compound & system & theory & remark & QCC C_Q for Zn-67 [MHz] & quadrupolar asymmetry parameter ηQ \\
\hline
a-InGaZnO4 (low density, 4.75 g/cc) & Zn atom (bonded to 4 O; 2.44 Å from the defect) at interstitial H (charge -1; as a hydroxyl; nearest metals Zn at 2.4 Å, In at 2.5 Å, Zn at 2.5 Å, Zn at 2.9 Å and Ga at 3.1 Å) & r²SCAN & such values missed their lab check; a learned potential made the glass; metals trap two of the electrons, and in HSE06 such forms are almost never as stable as charge +1; the sign means little, as η is near 1 & 12.1 & 0.98 \\